Crystal	Space group	Case	Theory	Remark	Isotropic hfcc a(³¹P) [MHz]	³¹P anisotropic hyperfine coupling constant b (A∥ = a + 2b) [MHz]
3C-GaP	-	V_Ga–V_P pair, charge +2, spin 1, about Cs symmetry, nucleus: P with 4 Ga at 2.36 to 2.37 Å, 7.63 Å from the atom with the most spin, mean of 2 alike	HSE	the isotropic part lacks core polarization	14.0	6.53
zinc-blende InP	F-43m	point defect P_i, charge 0, spin 1/2, about Cs symmetry, nucleus: P with 4 In at 2.55 to 2.58 Å, 3.4 Å from the atom with the most spin, mean of 2 alike	HSE	the isotropic part lacks core polarization	80.8	6.66